[r2SCAN+rVV10] Mg3BiSb [#156], at 300 K: lattice thermal conductivity within one 100 nm grain (a) = 1.1 W/(m K), lattice thermal conductivity within one 100 nm grain (b) = 1.1 W/(m K), lattice thermal conductivity within one 100 nm grain (c) = 0.86 W/(m K)
[r2SCAN] Ag4GeP10 [#160], at 600 K (remark: metallic, and in good metals electrons carry most of the heat; the lattice part leaves out scattering by electrons, so may be too high): lattice thermal conductivity within one 100 nm grain (a) = 0.78 W/(m K), lattice thermal conductivity within one 100 nm grain (b) = 0.78 W/(m K), lattice thermal conductivity within one 100 nm grain (c) = 0.71 W/(m K)
[r2SCAN] ordered Ba0.5Sr1.5Si [#26], at 300 K: lattice thermal conductivity within one 100 nm grain (a) = 0.93 W/(m K), lattice thermal conductivity within one 100 nm grain (b) = 0.80 W/(m K), lattice thermal conductivity within one 100 nm grain (c) = 0.80 W/(m K)
[r2SCAN] MgInF5 [#15], at 300 K: lattice thermal conductivity within one 100 nm grain (a) = 3.3 W/(m K), lattice thermal conductivity within one 100 nm grain (b) = 2.0 W/(m K), lattice thermal conductivity within one 100 nm grain (c) = 2.3 W/(m K)
[r2SCAN] Y3RuO6 [#148], at 600 K: lattice thermal conductivity within one 100 nm grain (a) = 3.2 W/(m K), lattice thermal conductivity within one 100 nm grain (b) = 3.2 W/(m K), lattice thermal conductivity within one 100 nm grain (c) = 2.3 W/(m K)
[r2SCAN+rVV10] AgAlTeS [Cc], at 300 K: lattice thermal conductivity within one 100 nm grain (a) = 0.77 W/(m K), lattice thermal conductivity within one 100 nm grain (b) = 0.63 W/(m K), lattice thermal conductivity within one 100 nm grain (c) = 0.95 W/(m K)
[r2SCAN] ytterbium phosphate [#141], at 300 K: lattice thermal conductivity within one 100 nm grain (a) = 6.6 W/(m K), lattice thermal conductivity within one 100 nm grain (b) = 6.6 W/(m K), lattice thermal conductivity within one 100 nm grain (c) = 8.7 W/(m K)
[r2SCAN+U] AgCoInF6 [#163], at 300 K: lattice thermal conductivity within one 100 nm grain (a) = 1.4 W/(m K), lattice thermal conductivity within one 100 nm grain (b) = 1.4 W/(m K), lattice thermal conductivity within one 100 nm grain (c) = 0.83 W/(m K)